Pd8Al21 [I41/a], (110) surface, ending in Al (out of 3 Al) over Al, PdAl and 3 Al and, on the other side, ending in Al over Pd, Al, 2 Al (out of 3 Al) and Pd by r2SCAN -> averaged surface energy E_surf 1.39 J m⁻², average of the principal surface stresses (mean of both faces, tension positive) 1.3 N/m
SrCa5S6 [C2/m], La on Ca's site, site 4g at 0 0.33 0, in the growth that favours it most by r²SCAN with HSE06 band edges (remark: further charges may be stable) -> formation energy (charge +1, Fermi level at VBM) -2.58 eV, formation energy (charge 0, Fermi level at VBM) 0.80 eV